When BaZnO2 (P3121, No. 152) is calculated with r2SCAN, the hole polaron level above the VBM is 0.78 eV, the energy gain upon hole self-trapping is 0.28 eV and the O-site self-trapped hole (STH) level above the valence band edge is 0.78 eV.

When TlBC4N4 (I41/a, No. 88) is calculated with r2SCAN+rVV10, the hole polaron level above the VBM is 2.41 eV and the energy gain upon hole self-trapping is 1.11 eV.